Compound & Space group & System & Method & Remark & Result \\
\hline
TiGe3 & I4/mmm & - & DFT-r2SCAN & doubtful: the cell is unstable against strain in DFT & stiffness matrix element C11 128.4 GPa; stiffness matrix element C12 128.0 GPa; stiffness matrix element C13 59.65 GPa; stiffness matrix element C33 116.2 GPa; stiffness matrix element C44 -23.17 GPa \\
TaWTi2 & F-43m & - & SevenNet-l3i5 (machine-learned potential) & - & stiffness matrix element C11 226.6 GPa; stiffness matrix element C12 165.8 GPa; stiffness matrix element C44 -5.55 GPa \\
D022 tantalum trialuminide & - & - & EAM (force field) & - & stiffness matrix element C11 116.0 GPa; stiffness matrix element C12 156.6 GPa; stiffness matrix element C13 92.47 GPa; stiffness matrix element C33 110.4 GPa; stiffness matrix element C44 33.24 GPa \\
lanthanum scandate & #187 & on the lattice of LaLuO3 & PET-OMat-S (machine-learned potential) & - & stiffness matrix element C11 132.1 GPa; stiffness matrix element C12 70.89 GPa; stiffness matrix element C13 19.43 GPa; stiffness matrix element C33 273.7 GPa; stiffness matrix element C44 -1.80 GPa \\
YTl & R-3m & - & PET-OMAD-S (machine-learned potential) & - & stiffness matrix element C11 55.06 GPa; stiffness matrix element C12 58.41 GPa; stiffness matrix element C44 38.15 GPa \\
PbCdSe$_{2}$ & #115 & - & DFT-PBEsol & doubtful: the cell is unstable against strain in DFT & stiffness matrix element C11 51.38 GPa; stiffness matrix element C12 31.35 GPa; stiffness matrix element C13 39.73 GPa; stiffness matrix element C33 53.52 GPa; stiffness matrix element C44 -16.59 GPa \\
GaAl2PN4 & I-42m & - & PET-MAD-S 1.6 (machine-learned potential) & doubtful: it relaxed to a cell whose proportions differ from the given one's by over 8% & stiffness matrix element C11 259.5 GPa; stiffness matrix element C12 129.6 GPa; stiffness matrix element C13 173.7 GPa; stiffness matrix element C33 261.4 GPa; stiffness matrix element C44 -252.8 GPa \\
SnBeS$_{2}$ & #156 & - & PET-MAD-S 1.6 (machine-learned potential) & - & stiffness matrix element C11 118.8 GPa; stiffness matrix element C12 34.72 GPa; stiffness matrix element C13 2.82 GPa; stiffness matrix element C33 12.76 GPa; stiffness matrix element C44 -0.09 GPa \\
YTlSe$_{2}$ & #140 & - & PET-OMAD-S (machine-learned potential) & - & stiffness matrix element C11 43.49 GPa; stiffness matrix element C12 9.65 GPa; stiffness matrix element C13 15.63 GPa; stiffness matrix element C33 93.31 GPa; stiffness matrix element C44 -72.49 GPa \\
GaScY$_{2}$N$_{4}$ & #166 & on the lattice of Y2ScInN4 & PET-OMAD-S (machine-learned potential) & - & stiffness matrix element C11 250.2 GPa; stiffness matrix element C12 114.1 GPa; stiffness matrix element C13 57.60 GPa; stiffness matrix element C33 294.3 GPa; stiffness matrix element C44 29.48 GPa \\
Ta3Ni & Pm-3m & - & DFT-PBEsol & doubtful: the cell is unstable against strain in DFT & stiffness matrix element C11 149.4 GPa; stiffness matrix element C12 233.8 GPa; stiffness matrix element C44 62.48 GPa \\
Al2Sn & Fm-3m & - & MACE-MPA-0 (machine-learned potential) & doubtful: the cell is unstable against strain in DFT & stiffness matrix element C11 26.44 GPa; stiffness matrix element C12 49.44 GPa; stiffness matrix element C44 -22.20 GPa \\
Al$_{6}$La & #221 & - & DFT (LDA) & doubtful: the cell is unstable against strain in DFT & stiffness matrix element C11 96.43 GPa; stiffness matrix element C12 13.07 GPa; stiffness matrix element C44 -23.70 GPa \\
potassium dichloroiodate & #166 & - & PET-OMat-S (machine-learned potential) & - & stiffness matrix element C11 10.16 GPa; stiffness matrix element C12 13.01 GPa; stiffness matrix element C13 4.52 GPa; stiffness matrix element C33 2.71 GPa; stiffness matrix element C44 3.28 GPa \\
Au$_{7}$Nb & #229 & - & PET-OMAD-S (machine-learned potential) & - & stiffness matrix element C11 164.2 GPa; stiffness matrix element C12 173.1 GPa; stiffness matrix element C44 48.69 GPa; largest normal-mode wavenumber at the simulation cell's Brillouin-zone center 165.8 cm-1 \\
HfSiC$_{2}$ & #160 & - & DFT-PBEsol & doubtful: the cell is unstable against strain in DFT & stiffness matrix element C11 291.5 GPa; stiffness matrix element C12 97.86 GPa; stiffness matrix element C13 99.71 GPa; stiffness matrix element C33 373.8 GPa; stiffness matrix element C44 -15.24 GPa \\